Simulation summary

iodine adatom on Si-terminated MoSi2(112) (tetragonal) bearing 4.0 preadsorbed PF3 groups per square nanometre, supercell area of 1.24 nm² | rev-vdW-DF2 (remark: the layer rearranges into a lower form than its reference; an adsorbed state may be short-lived; the layer has a lower arrangement that the search missed; the search may have missed a lower arrangement of the layer) | shortest bond from adsorbate I to surface Si: 2.55 Å